Simulation summary

[PBEsol on HSE06 geometries] 4H-SiC in P63mc, N on C's site next to interstitial H, 4H polytype, charge +1, spin 1/2, on the quasi-cubic site of C, about Cs symmetry, nucleus: C with 4 Si at 1.87 to 1.90 Å, 2.32 Å from the atom with the most spin, mean of 2 alike (remark: this charge is never the stable one): isotropic ¹³C hyperfine coupling constant = 14.7 MHz, dipolar ¹³C hyperfine coupling constant T (A∥ = a_iso + 2T) = 4.36 MHz, spin density integrated over the atom's Voronoi cell = 0.041 electrons